{"formula": "ScMg₅In₂", "sg": "#38", "xc": "r2SCAN", "shear modulus [GPa]": 18.9, "Young modulus [GPa]": 50.3, "Poisson's ratio (μ)": 0.33, "mass density [g/cc]": 3.72, "K [GPa]": 49.9, "universal anisotropy index (5G_V/GR + KV/KR − 6)": 1.5}
{"formula": "Pu(SeO3)2", "sg": "P21/c", "xc": "r2SCAN", "shear modulus [GPa]": 27.4, "Young modulus [GPa]": 68.7, "Poisson's ratio (μ)": 0.25, "mass density [g/cc]": 6.27, "K [GPa]": 40.2, "universal anisotropy index (5G_V/GR + KV/KR − 6)": 1.4}
{"formula": "V₂WMn", "sg": "#123", "xc": "r2SCAN", "shear modulus [GPa]": 107, "Young modulus [GPa]": 258, "Poisson's ratio (μ)": 0.21, "mass density [g/cc]": 10.1, "K [GPa]": 149, "universal anisotropy index (5G_V/GR + KV/KR − 6)": 0.06}
{"formula": "NiCu₅", "sg": "#65", "xc": "r2SCAN", "shear modulus [GPa]": 62.8, "Young modulus [GPa]": 168, "Poisson's ratio (μ)": 0.34, "mass density [g/cc]": 9.28, "K [GPa]": 174, "universal anisotropy index (5G_V/GR + KV/KR − 6)": 1.8}
{"formula": "CaPd₄Bi₂", "sg": "#136", "xc": "r2SCAN", "shear modulus [GPa]": 22.9, "Young modulus [GPa]": 63.5, "Poisson's ratio (μ)": 0.39, "mass density [g/cc]": 10.1, "K [GPa]": 92.5, "universal anisotropy index (5G_V/GR + KV/KR − 6)": 2.0}
{"formula": "Mn₁₁Ta₄O₂₁", "sg": "#165", "xc": "r²SCAN+U", "shear modulus [GPa]": 51.3, "Young modulus [GPa]": 139, "Poisson's ratio (μ)": 0.35, "mass density [g/cc]": 6.50, "K [GPa]": 154, "universal anisotropy index (5G_V/GR + KV/KR − 6)": 0.31}
{"formula": "clinopyroxene CaMgGe₂O₆", "xc": "r2SCAN", "shear modulus [GPa]": 52.8, "Young modulus [GPa]": 135, "Poisson's ratio (μ)": 0.27, "mass density [g/cc]": 4.15, "K [GPa]": 90.0, "universal anisotropy index (5G_V/GR + KV/KR − 6)": 0.76}
{"formula": "Y2MnIr3Si4", "sg": "P-4m2", "xc": "r2SCAN", "shear modulus [GPa]": 54.7, "Young modulus [GPa]": 147, "Poisson's ratio (μ)": 0.35, "mass density [g/cc]": 9.18, "K [GPa]": 161, "universal anisotropy index (5G_V/GR + KV/KR − 6)": 0.24}
{"formula": "V₂WSi₂", "sg": "#127", "xc": "r2SCAN", "shear modulus [GPa]": 126, "Young modulus [GPa]": 319, "Poisson's ratio (μ)": 0.26, "mass density [g/cc]": 8.50, "K [GPa]": 220, "universal anisotropy index (5G_V/GR + KV/KR − 6)": 0.15}
{"formula": "FeSO₃·3H₂O", "sg": "#14", "xc": "r²SCAN+U+rVV10", "shear modulus [GPa]": 18.8, "Young modulus [GPa]": 48.6, "Poisson's ratio (μ)": 0.29, "mass density [g/cc]": 2.52, "K [GPa]": 38.9, "universal anisotropy index (5G_V/GR + KV/KR − 6)": 0.59, "experiment": "density = 2.55 g/cm³"}
{"formula": "Hg₃Bi₄Sb₂", "sg": "#2", "xc": "r²SCAN+rVV10", "shear modulus [GPa]": 10.3, "Young modulus [GPa]": 27.3, "Poisson's ratio (μ)": 0.32, "mass density [g/cc]": 10.1, "K [GPa]": 24.7, "universal anisotropy index (5G_V/GR + KV/KR − 6)": 5.3}
{"formula": "monoclinic nickel diphosphide", "sg": "#15", "xc": "r2SCAN", "shear modulus [GPa]": 76.2, "Young modulus [GPa]": 189, "Poisson's ratio (μ)": 0.24, "mass density [g/cc]": 4.55, "K [GPa]": 101, "universal anisotropy index (5G_V/GR + KV/KR − 6)": 3.2, "experiment": "density = 4.62 g/cm³"}